DFT results

| Compound | Space group | System | Method | Remark | Result |
|---|---|---|---|---|---|
| BaCa2Mg(110) surface | No. 123 | 11.1 Å film | r²SCAN | - | density of states within about 0.2 eV of the Fermi energy 1.348 states/eV per atom |
| Ir2CoZn | - | (110)-oriented film, about 8 Å thick, with Fe for the outermost Co | r²SCAN | - | density of states within about 0.2 eV of the Fermi energy 0.774 states/eV per atom; spin polarization around the Fermi energy -12.81 %; highest spin moment of any atom 3.243 Bohr magnetons |
| AgZnTe2 | I-42d | - | vdW-DF2 | - | density of states within about 0.2 eV of the Fermi energy 0.662 states/eV per atom |
| BaIrNiZn | No. 160 | - | r²SCAN | - | density of states within about 0.2 eV of the Fermi energy 0.527 states/eV per atom; Fermi-surface average of vF 3.923 10⁵ m/s |
| Y2Ni6B(111) surface | No. 225 | 17.8 Å film | WC | doubtful: the average over energy may be far from the value at the Fermi level itself, and can even change the other way | density of states within about 0.2 eV of the Fermi energy 0.548 states/eV per atom |
| LaScTiIr2 | I-4m2 | (100) surface, 6.4 Å film | optB86b-vdW | - | density of states within about 0.2 eV of the Fermi energy 0.908 states/eV per atom |
| Mn2TiS4(110) surface | No. 12 | 9.4 Å film | PBEsol | - | density of states within about 0.2 eV of the Fermi energy 0.618 states/eV per atom; spin polarization around the Fermi energy -11.60 %; highest spin moment of any atom 3.077 Bohr magnetons |
| CoCuInBi(110) surface | No. 26 | 9.7 Å film | BEEF-vdW | doubtful | density of states within about 0.2 eV of the Fermi energy 0.761 states/eV per atom |